Simulation summary

Compound  Space group  Theory  Result
LaGd7Ga8O24  Cm  DFT-HSE06  calculated Eg (with SOC) 5.60 eV
Mg8Cd15SiS24  P1  r²SCANh  calculated Eg (with SOC) 1.55 eV; mass density 3.82 g cm⁻³; energy relative to the most stable decomposition products 61 meV atom⁻¹
HfSi29N40  Pm  DFT-HSE06  calculated Eg (with SOC) 5.07 eV
Bi16Zr7SiO40  Cm  r²SCANh  calculated Eg (with SOC) 2.25 eV; mass density 9.08 g cm⁻³; energy relative to the most stable decomposition products 114 meV atom⁻¹